Simulation summary

Crystal & Space group & Theory & m$_e$* along b [m0] & Electron m* (∥ c) [m0] & Effective electron mass in the a direction [m0] \\
\hline
Zn$_2$BeWN$_4$ & Pmn2$_1$ & DFT-r2SCAN & 1.3 & 2.7 & 3.5 \\